{"formula": "Au5Ag4Al", "sg": "No. 123", "case": "(1 1 0) face, thickness t = 4.2 Å", "xc": "DFT-LDA", "workfunction [eV]": 4.86}
{"formula": "K3NbO2SeS", "sg": "No. 8", "xc": "DFT-LDA", "remark": "doubtful: it includes the strain energy of another functional's geometry", "energy of mixing ΔE_mix (reference states: K3NbO2S2 and K3NbO2Se2, both in space group Fmm2) [meV per atom]": 0.018}
{"formula": "Ti5SiO12", "sg": "No. 1", "xc": "rigid-ion Morse (force field)", "shear modulus (VRH average) [GPa]": 16.76, "Hill Young's modulus E_H [GPa]": 42.53, "Γ-point frequency of the computational cell's topmost phonon branch [1/cm]": 982.9, "Poisson's ratio (Voigt–Reuss–Hill average)": 0.269, "polycrystalline P-wave velocity [km/s]": 4.446, "transverse sound velocity v_t of the polycrystalline aggregate [km/s]": 2.499}
{"formula": "GeCu2O4", "sg": "C2/c", "case": "Sn substituting for Ge, 1 in 4", "xc": "AM05", "total spin magnetic moment of the cell [μ_B]": 0.000, "largest atomic spin magnetic moment [μ_B]": 0.014}
{"formula": "pyrochlore iridate Y2Ir2O7", "xc": "AM05", "electronic density of states near the Fermi level (within about 0.4 eV) [states/eV per atom]": 0.428}
{"formula": "antiferroelectric KCN", "case": "(0 0 1) face, thickness t = 21.1 Å", "xc": "DFT (r2SCAN)", "specific surface energy [J m⁻²]": 0.32}
{"formula": "cinnabar-type CdTe", "xc": "hybrid DFT (HSE06)", "calculated largest spacing between adjacent energy levels near the Fermi level [eV]": 0.863, "calculated energy gap between occupied and unoccupied states [eV]": 0.863, "experiment": "CdTe (phase not stated): band gap 1.44 eV (298 K, one of two polymorphs)"}
{"formula": "Cd4Zn2STe5", "sg": "No. 8", "case": "phosphorus dopant on a tellurium site (site 1 of 5), substitution level 1/15", "xc": "DFT (PBEsol)", "ΔE_sub [eV]": 1.26}